{"compound": "(101)-oriented alpha-cristobalite SiO2 with 4.9 Q3 Si-OH surface sites per nm²", "system": "band of the antisymmetric C-H stretch of CH3 bonded to C (4 modes per cell) at the reacting site after the step O-SiMe3* + AlMe2(OiPr) → O-AlMe(OiPr)* + SiMe4 (earlier: SiMe3(NMe2) binds at O-H and loses NMe2 as HNMe2), A_cell = 1.6 nm²", "method": "GGA-PBEsol", "remark": "not checked against measurements; the product may have lower forms", "IR intensity per cell from the dynamic dipole normal to the surface [km/mol]": 18}
{"compound": "gaseous OF2", "system": "name: oxygen difluoride", "method": "binary-encounter-Bethe (BEB) theory on G0W0 levels//ωB97X-D3(BJ)", "remark": "not checked against measurements", "peak position of the electron-impact ionization cross section [eV]": 120}
{"compound": "gallium nitride", "system": "Ca-P pair (Ca_Ga–P_N), net magnetization 0 μB (q = +3), 1 μB (q = +2), metastable geometry for q = +2", "method": "DD-r2SCAN", "remark": "it has rearranged away from the named sites; one charge is never the lowest (negative U); the same atoms are lower as another defect; a lower electronic state was found; the carrier changes its orbital on the way; one vibration describes it poorly; such barriers missed their lab check, and real ones can be far lower", "Marcus barrier for conduction-band electron capture by the +3 charge state [eV]": 0.10, "classical hole-capture energy barrier from the crossing of the configuration-coordinate curves, initial charge +2 [eV]": 0.69, "Eb (Marcus), hole capture, q = +2 [eV]": 0.14}
{"compound": "trisilylamine adsorbed on a free monolayer of WS2", "system": "intact molecule, surface coverage 0.72 nm^-2", "method": "r2SCAN+rVV10", "total Bader charge summed over the adsorbate atoms, net of nuclear charge [e]": 0.01, "VL shift upon adsorption [eV]": -0.02}
{"compound": "SiH3SiH2 on Cl-precovered Rh(211) (5.6 Cl/nm²)", "system": "lateral cell area: 1.07 nm²", "method": "RPBE//rev-vdW-DF2", "remark": "the same calculation in rev-vdW-DF2 missed its lab check on clean surfaces; a bond is so stretched that an adsorbate may be little more than its pieces; an adsorbed state may be short-lived", "E_form using SiH4 gas and H2 gas as references [eV]": -0.42, "change in adsorption energy relative to the clean surface (positive = weaker binding) [eV]": 1.47}
{"compound": "a single Bi adatom on bare MgO(100)", "method": "GGA-PBEsol", "remark": "the same calculation in r2SCAN+rVV10 missed its lab check on metal adatoms", "ΔE_ads from the free atom (negative = exothermic) [eV]": -0.538}
{"compound": "free-standing Hf0.5Zr0.5O2 slab (parent phase: monoclinic P21/c, orientation: (001), cation layers: 6)", "system": "Hf and Zr in alternate planes, 2×1 cell, bare, doped with 2 N for O and 1 O vacancy per 53 Å² cell, dopants in the middle layers", "method": "r2SCAN+rVV10", "remark": "not checked against measurements; the doped film is only metastable; its sign can depend on which middle layer the dopants took", "ΔE_vac(doped) − ΔE_vac(undoped), both taken as the originally higher-E_vac face minus the originally lower one [eV]": 0.31}
{"compound": "m-zirconia", "system": "C-Ge pair (C_O–Ge_Zr), charge -1, spin 1/2, on the O site with 4 Zr at a mean 2.21 Å, about C1 symmetry, nucleus: C with 1 Ge at 1.91 Å and 3 Zr at 2.32 to 2.50 Å, part of the defect and with the most spin", "method": "r2SCAN on HSE06 geometries", "remark": "this charge is never the stable one", "atomic spin population (Voronoi partitioning) [electrons]": 0.725}